Calculated properties

| formula | space group | method | remark | result |
|---|---|---|---|---|
| CaBiVO5 | #2 | r²SCAN | - | quadrupole coupling size (Bi) 731 MHz; highest NQR line (Bi) 120 MHz; field gradient Vzz (V) 2.97 ×10²¹ V/m²; field gradient's asymmetry (V) 0.62; quadrupole coupling size (V) 3.74 MHz; highest NQR line (V) 0.768 MHz |
| scandium(III) telluride (Sc2Te3) | #43 | HSE | - | computed least direct gap 0.97 eV; computed band gap with spin-orbit coupling 0.72 eV; computed least direct gap with spin-orbit coupling 0.73 eV |
| Eu3In2P4 | Pnnm | r²SCAN+rVV10 | - | nearest neighbours (In–P) 2.57 Å; nearest neighbours (Eu–P) 2.92 Å |
| PdAlCr4S8 | #119 | r²SCAN | - | volume 17.8 Å³ per atom |
| VPdAu | I4mm | r²SCAN | - | resistivity times mean free path along worst axis 24.9 ×10⁻¹⁶ Ω m² |
| Tl4Pm3HoS8 | #166 | r²SCAN+rVV10 | 4f levels left out | computed band gap 1.68 eV |
| BaCa2MgSi2O8 | #147 | r²SCAN shifted to the HSE06 gap | - | refractive index at 589 nm (across c) 1.75; refractive index at 589 nm (along c) 1.78 |
| Ba2Pd4BiSb3 | #115 | r²SCAN+rVV10 | - | mean Bader basin volume (Ba) 25.9 Å³; mean Bader basin volume (Pd) 22.2 Å³; mean Bader basin volume (Bi) 26.3 Å³; mean Bader basin volume (Sb) 26.3 Å³ |